Simulation summary

Crystal & Space group & Functional & Result \\
\hline
Cu2CdSiS2Te2 & C2 & PET-OMat-S (machine-learned potential) & shear modulus (Hill average) 24.21 GPa; Young's modulus (Hill average) 63.81 GPa; Poisson's ratio (Hill average) 0.318; longitudinal speed of sound in a polycrystal 4.200 km/s; transverse speed of sound in a polycrystal 2.170 km/s; elastic Debye temperature 251.8 K \\
PbBi$_{2}$TiO$_{6}$ & R3 & MACE-MPA-0 (machine-learned potential) & shear modulus (Hill average) 6.98 GPa; Young's modulus (Hill average) 20.19 GPa; elastic constant C11 110.7 GPa; elastic constant C12 100.4 GPa; elastic constant C13 38.48 GPa; elastic constant C33 63.52 GPa \\
HfTaN & P3m1 & PET-OMat-S (machine-learned potential) & shear modulus (Hill average) 108.5 GPa; Young's modulus (Hill average) 277.8 GPa; elastic constant C11 370.8 GPa; elastic constant C12 117.7 GPa; elastic constant C13 131.2 GPa; elastic constant C33 397.1 GPa \\
CaPd$_{2}$P$_{4}$ & I4/mmm & GGA-PBEsol & shear modulus (Hill average) 25.98 GPa; Young's modulus (Hill average) 72.14 GPa; elastic constant C11 195.9 GPa; elastic constant C12 58.49 GPa; elastic constant C13 70.05 GPa; elastic constant C33 180.7 GPa \\